r2SCAN+rVV10 gives the point defect Ni_Co (q = 0) (next to 6 Co and 6 Ni) in Co7Ni2 [P-31m] (27-atom supercell, Ni-rich conditions) a formation enthalpy of 0.1 eV.
SG4 predicts that the point defect Sc_Sn (q = 0) (next to 4 Sc and 8 Sn) in LaScSn6 [P4/mmm] (relative to the pure elements, supercell of 32 atoms) (remark: doubtful: it includes the strain energy of another functional's geometry) has a formation enthalpy of -1.0 eV.
PET-OMAD-S (machine-learned potential) gives the point defect In_P (q = 0) (site 1 of 2) in In3PSb2 [P3m1] (relative to the pure elements, supercell of 36 atoms) a formation enthalpy of 1.5 eV.
LDA predicts that neutral antisite Re on the Se sublattice (site 4 of 4) in Nb2WReSe8 [Pmm2, no. 25] (relative to the pure elements, supercell of 24 atoms) (remark: doubtful: it includes the strain energy of another functional's geometry) has a formation enthalpy of 4.5 eV.
SG4 predicts that the point defect V_Al (q = 0) (next to 6 Al, 2 Pt and 6 Rh) in Rh5PtAl6 [Cmmm] (relative to the pure elements, supercell of 36 atoms) (remark: doubtful: it includes the strain energy of another functional's geometry) has a formation enthalpy of 2.5 eV.
AM05 predicts that the point defect Te_Bi (q = 0) in In4BiTe3 [I4/mmm] (relative to the pure elements, supercell of 32 atoms) (remark: doubtful: it includes the strain energy of another functional's geometry) has a formation enthalpy of -0.6 eV.
HSE06 gives the point defect Rh_Ge (q = 0) (5-fold site) in La2Rh4AlGe3 [P-4m2] (relative to the pure elements, supercell of 30 atoms) (remark: doubtful: it includes the strain energy of another functional's geometry) a formation enthalpy of 1.9 eV.
LDA gives the point defect V_Ge (q = 0) (site 2 of 7) in Sn5Ge7 [P3m1] (36-atom supercell, Sn-rich conditions) (remark: doubtful: it includes the strain energy of another functional's geometry) a formation enthalpy of 1.9 eV.
r2SCAN gives the point defect V_In (q = 0) in Ag8In2Sn [P-1] (relative to the pure elements, supercell of 33 atoms) a formation enthalpy of 0.7 eV.
r2SCAN gives the point defect V_Al (q = 0) in SrYAl4 [F-43m] (relative to the pure elements, supercell of 24 atoms) a formation enthalpy of 1.7 eV.
r2SCAN+D3(BJ) predicts that the point defect V_Zn (q = 0) in zinc telluride [R-3m] (28-atom supercell, Te-rich conditions) has a formation enthalpy of 1.1 eV.
PET-OMat-S (machine-learned potential) predicts that the point defect Cd_Sr (q = 0) in Rb2SrCdAs2 [P-4m2] (relative to the pure elements, supercell of 24 atoms) has a formation enthalpy of 1.5 eV.
PET-OMat-S (machine-learned potential) gives the point defect Sc_Al (q = 0) (site 2 of 2) in ordered Sc0.2In0.4Al0.4N [Cm] (relative to the pure elements, supercell of 30 atoms) a formation enthalpy of -1.7 eV.
PBEsol gives the point defect V_N (q = 0) (site 4 of 6) in ordered In0.375Ga0.625N [Cm] (relative to the pure elements, supercell of 32 atoms) a formation enthalpy of 2.3 eV.
r2SCAN gives the point defect Al_P (q = 0) in ordered In0.5Al0.5P0.25Sb0.75 [Pm] (relative to the pure elements, supercell of 32 atoms) (remark: doubtful) a formation enthalpy of 2.0 eV.
TM predicts that a neutral N vacancy (next to 1 Hf, 2 Ti and 3 Zr) in HfZr2TiN4 [I-4m2] (32-atom cell, from the pure elements) (remark: doubtful: it includes the strain energy of another functional's geometry) has a formation enthalpy of 3.1 eV.
LDA gives the point defect V_O (q = 0) (4-fold site) in SrAuO2 [C2/m] (relative to the pure elements, supercell of 24 atoms) (remark: doubtful: it includes the strain energy of another functional's geometry) a formation enthalpy of 2.6 eV.
PBEsol predicts that the point defect Se_Al (q = 0) in silver aluminium selenide [R-3m] (relative to the pure elements, supercell of 28 atoms) has a formation enthalpy of 3.3 eV.
SevenNet-0+D3(BJ) (machine-learned potential) gives the point defect Ge_Sn (q = 0) (site 1 of 2) in ordered Sn0.75Ge0.25O2 [Immm] (relative to the pure elements, supercell of 24 atoms) a formation enthalpy of 0.5 eV.
r2SCAN+D3(BJ) gives a neutral S vacancy (site 2 of 8) in Hg3Zn5S8 [Pm] (32-atom cell, from the pure elements) (remark: doubtful: it includes the strain energy of another functional's geometry) a formation enthalpy of 1.5 eV.
r2SCAN gives the point defect V_Ti (q = 0) (3-fold site) in Ti7As2S2 [Imm2] (relative to the pure elements, supercell of 33 atoms) a formation enthalpy of 2.6 eV.
r2SCAN predicts that the point defect V_Zn (q = 0) in Zr2MnZn [P4/mmm] (relative to the pure elements, supercell of 32 atoms) has a formation enthalpy of 1.6 eV.
HSE06 gives the point defect Zn_Cd (q = 0) (site 2 of 4) in ordered Cd0.8Zn0.2S0.2Te0.8 [Cm] (relative to the pure elements, supercell of 30 atoms) (remark: doubtful: it includes the strain energy of another functional's geometry) a formation enthalpy of -0.1 eV.
r2SCAN gives the point defect Ga_Sn (q = 0) in Ga5AlSn [P4/mmm] (relative to the pure elements, supercell of 28 atoms) a formation enthalpy of 0.0 eV.
HSE06 predicts that the point defect Al_Ni (q = 0) (next to 3 Al, 3 Ni and 6 Pt) in Pt4Ni3Al2 [C2/m] (relative to the pure elements, supercell of 36 atoms) (remark: doubtful: it includes the strain energy of another functional's geometry) has a formation enthalpy of -2.1 eV.
rVV10 gives the point defect Re_W (q = 0) in W2MoReS8 [Imm2] (relative to the pure elements, supercell of 24 atoms) a formation enthalpy of 1.6 eV.
PET-OMat-S (machine-learned potential) predicts that the point defect S_Se (q = 0) (site 1 of 3) in TaW3S5Se3 [Cm] (relative to the pure elements, supercell of 24 atoms) (remark: doubtful: it includes the strain energy of another functional's geometry) has a formation enthalpy of -0.4 eV.
LDA predicts that the point defect N_As (q = 0) in Al4NP2As [Cm] (relative to the pure elements, supercell of 32 atoms) (remark: doubtful: it includes the strain energy of another functional's geometry) has a formation enthalpy of -0.7 eV.
SOGGA predicts that a neutral P-on-Al antisite (site 1 of 2) in Ga3Al3PAs5 [Pmm2] (24-atom cell, from the pure elements) (remark: doubtful: it includes the strain energy of another functional's geometry) has a formation enthalpy of 2.4 eV.
HSE06 predicts that the point defect v_Si (q = 0) in V3SiC [Pnma] (relative to the pure elements, supercell of 40 atoms) (remark: doubtful: it includes the strain energy of another functional's geometry) has a formation enthalpy of 4.0 eV.
MACE-MPA-0 (machine-learned potential) predicts that the point defect Ge_Fe (q = 0) in FeCo5Ge3 [P63/mcm] (relative to the pure elements, supercell of 36 atoms) (remark: doubtful: the cells may differ in a second way, such as a distortion that only some of them made, so their differences needn't come from the stated change) has a formation enthalpy of 0.3 eV.
PBEsol predicts that a neutral Al vacancy (site 3 of 3) in CuAl5 [P-6m2] (24-atom cell, Cu-rich) has a formation enthalpy of 0.8 eV.